At the rev-vdW-DF2 level, surface-bound Si(CH3)2(OC(CF3)(CHC(CF3)(O))) on Ru(0001) shows a q_Bader(ads) of -0.92 e, a work function change upon adsorption at one adsorbate per 1.59 nm² of -0.19 eV and a highest harmonic vibrational frequency of the adsorbate of 3067 cm^-1.
At the ωB97M(2)//PBE0-D3(BJ) level, the gas-phase reaction AlCl3(PH3) → AlCl3 + PH3 (remark: this method missed its lab check) shows an enthalpy of bond dissociation at 298 K of 74.9 kJ mol⁻¹.